Simulation summary

compound & symmetry & system & functional & remark & result & measured \\
\hline
Co8Pt & I4/mmm & - & DFT-r2SCAN & - & net magnetization 1.72 μB per atom & - \\
monoclinic B1 Cu1 F5 & P2₁/c & - & r2SCAN+U+rVV10 & - & lowest optic-mode frequency ω_opt,min 44 cm^-1 & - \\
HfGeBr6 & R3 & - & DFT-r2SCAN & - & shear elastic modulus 5 GPa; tensile modulus 14 GPa & - \\
PaCuGe & P63/mmc & - & DFT-r2SCAN & - & net magnetization 0.00 μB per atom & - \\
tetragonal Cu5 Ga2 Ni1 S8 & P4̄2m & - & DFT-r2SCAN & the magnetic order is undecided & net magnetization 0.08 μB per atom & - \\
IrAsS3 & Pnma & - & HSE06+D3, of the electrons alone, at long wavelengths & - & optical birefringence 0.339; refractive index n 3.567 & - \\
monoclinic O9 P2 Sb2 Tl2 & P2₁/c & - & DFT-PBEsol & - & shear elastic modulus 11 GPa; tensile modulus 28 GPa & - \\
rhombohedral Ba2 Fe1 Nb3 O12 Rb2 & R3m & - & r2SCAN+U & - & maximum local magnetic moment 4.05 μB; saturation magnetic polarisation J_s 0.00 T; energy by which FM order is favored over the best competing order -19 meV per magnetic atom & - \\
CsNiCl3-type CsCdBr₃ & - & - & r2SCAN+rVV10 & - & volumetric mass density 4.79 g cm⁻³; E_hull (compound itself excluded from the hull) -19 meV per atom; E_coh per atom 2.81 eV atom⁻¹ & density 4.77 g/cm³ (hexagonal) \\
hexagonal H3 Ni1 Sr1 & P6₃/mmc & - & DFT-r2SCAN & - & shear elastic modulus 46 GPa; tensile modulus 115 GPa & - \\
monoclinic Np3 O8 & Pm & - & Meep, on r2SCAN with the gap of HSE06 & - & WGP extinction ratio at 365 nm 4.4 dB; wire grid polarizer transmission (365 nm) 88 % & - \\
NbRhGe & F-43m & temperature: 300, grain: 20 & Boltzmann equation in r2SCAN+rVV10 & - & directionally averaged lattice thermal conductivity κ_L at 300 K from the r2SCAN phonon BTE 36.41 W/(m·K); lowest directional κ_L at 300 K (r2SCAN, phonon BTE) 36.41 W/(m·K); ratio of maximum to minimum directional lattice thermal conductivity at 300 K from the Boltzmann transport equation with the r2SCAN functional 1.00; mean relative spectral width of the phonon modes at 300 K from Boltzmann transport theory at the r²SCAN level 0.24 %; proportion of κ_L due to wave-like phonon tunnelling at 300 K (Boltzmann equation, r2SCAN) 0.42 %; r²SCAN+rVV10 κ_l,avg at T = 300 K and grain size d = 20 nm 9.23 W/(m·K) & - \\
cubic As6 Ru7 Zr4 & Im3̄m & - & DFT-r2SCAN & - & shear elastic modulus 95 GPa; tensile modulus 246 GPa & - \\
trigonal Mg1 P2 S6 Zn1 & P3̄1c & - & r2SCAN with the gap of HSE06, with independent particles & - & largest principal static electronic refractive index n(0) 2.53; WDD single-effective-oscillator energy E_o 6.7 eV & - \\
Ta2ZnGa5 & P-4m2 & (113) surface & DFT-r2SCAN & - & surface energy 1.68 J/m^2 & - \\
hexagonal C1 Si2 Ti6 & P6̄2m & - & phonons alone in PBEsol, at 300 K & - & electron mean free path at 300 K 10.8 nm & - \\